NbGe2 on Si(001) by r2SCAN with HSE06 band edges → electron barrier 0.432 eV, hole barrier 0.687 eV
2D heterostructure BN/MoSTe by r2SCAN+rVV10 with HSE06 band edges → electron barrier from the lower sheet into the upper 2.15 eV
Mn₆CoRu (Cmmm) by r2SCAN → bulk modulus 118 GPa
P6₃/mmc Ti₃SiC₂(10-12) grown on F-43m ErNiSb(110) by r2SCAN+rVV10 (remark: this method failed a lab check: work of separation) → work of separation 2.22 J/m²
Cd₂SeTe(110) covered by TiGe₂ by r2SCAN → interface energy 0.933 J/m²
P4/mmm MnGa(001) grown on Fd-3m CoAl₂O₄(110), fit 2 by r2SCAN+rVV10 → shortest distance across 2.02 Å
La₃BiO₆ (R-3) by r2SCAN (remark: with spin-orbit coupling) → energy above competing phases 66 meV/atom
Fm-3m TaN(100) on P63/mmc Ho(0001) by r2SCAN+rVV10 → work of separation 3.08 J/m², shortest distance across 2.25 Å, contact potential -0.389 eV
I41/amd Sn(110) on P4/mmm FeNi(101) by r2SCAN+rVV10 → work of separation 2.63 J/m², shortest distance across 2.42 Å, contact potential -0.661 eV
Al₀.₀₆₂₅Ga₀.₉₃₇₅As₀.₆₂₅P₀.₃₇₅/Al₀.₅Ga₀.₅As₀.₅₆₂₅P₀.₂₅Sb₀.₁₈₇₅ interface, (001) orientation, at the in-plane lattice constant of GaAs by HSE06 + SOC → electron barrier from the first layer into the second 0.0402 eV, hole barrier from the first layer into the second -0.150 eV, calculated first layer's gap 1.69 eV, calculated second layer's gap 1.58 eV
I4/mmm Bi₂O₂Te(101)/R-3m KBiS₂(11-20) interface, fit 2 by r2SCAN+rVV10 with HSE06 band edges → valence offset (film less substrate) 1.14 eV, conduction offset (film less substrate) -0.349 eV
Pm-3m TbHg(111) grown on R-3 In₆WO₁₂(0001) by r2SCAN+rVV10 → shortest distance across 2.09 Å, interface dipole -1.26 eV
Pnma MoGe₂(100) contact to I-4 BPO₄(100) by r2SCAN+rVV10 with HSE06 band edges (remark: this method failed a lab check: a barrier's change between two metals on one substrate) → electron barrier 2.69 eV, hole barrier 6.95 eV
LiMg2Ga (Fm-3m) by r2SCAN → energy of formation -0.20 eV per atom
Fm-3m Au(111) grown on P6₃/mmc CuAlO₂(10-10), fit 3 by r2SCAN+rVV10 (remark: this method failed a lab check: work of separation) → work of separation 0.817 J/m²
F-43m ZnSe(110) grown on I4/mmm Bi₂O₂Se(103) by r2SCAN+rVV10 → work of separation 0.543 J/m², shortest distance across 1.97 Å, interface dipole 0.680 eV